Computed values

Task: estimate the HSE06 ΔSCF on r2SCAN+rVV10 geometries result for a surface Zn atom (bonded to 3 O, and to 2 O of the adsorbate; level with the adsorbate-free surface's top heavy atom) beside reacted acetylacetone (enol) (split into C5H7O2 (on Zn) and H (on O)) on clean wurtzite ZnO(10-10) (coverage 0.75 per nm²) (remark: its calibration, in a metal, may not carry over; other products may be lower).
Answer: Zn 2p3/2 binding energy (referenced to the vacuum level of the adsorbate-free surface, calibrated to one measured line) 1026.54 eV

Q: What does HSE06 ΔSCF on r2SCAN+rVV10 geometries give for a surface Zn atom (bonded to 3 S, and to Br of the adsorbate; 0.1 Å below the adsorbate-free surface's top heavy atom) beside reacted HBr (split into Br (on Zn) and H (on S)) on bare zinc-blende ZnS(110) (coverage 0.82 per nm²) (remark: its lab check passed, but had no case like this; its calibration, in a metal, may not carry over; other products may be lower)?
A: The Zn 2p3/2 binding energy (referenced to the vacuum level of the adsorbate-free surface, calibrated to one measured line) is 1026.87 eV.

Q: What does PBEsol ΔSCF on r2SCAN+rVV10 geometries give for a Zn atom (bonded to 2 C, and to 2 O of the surface) of intact adsorbed ZnEt2 on bare (001) surface of monoclinic HfO2 (coverage 0.95 per nm²) (remark: its lab check passed, but had no case like this; the surface is metastable, as it has a lower form; its calibration, in a metal, may not carry over)?
A: The Zn 2p3/2 binding energy (referenced to the vacuum level of the adsorbate-free surface, calibrated to one measured line) is 1026.80 eV.

Task: estimate the r2SCAN ΔSCF on r2SCAN+rVV10 geometries result for a Zn atom (in C2H5Zn; bonded to C, and to 2 O of the surface) of the adsorbed product of the step O-H* + ZnEt2 → O-ZnEt* + C2H6 on dimerized Ge(100) (2×1) fully covered by OH/H pairs, one per dimer, with the OH groups in line along one side of the row (coverage 0.78 per nm²) (remark: its lab check passed, but had no case like this; its calibration, in a metal, may not carry over; the product may have lower forms).
Answer: Zn 2p3/2 binding energy (referenced to the vacuum level of the adsorbate-free surface, calibrated to one measured line) 1026.63 eV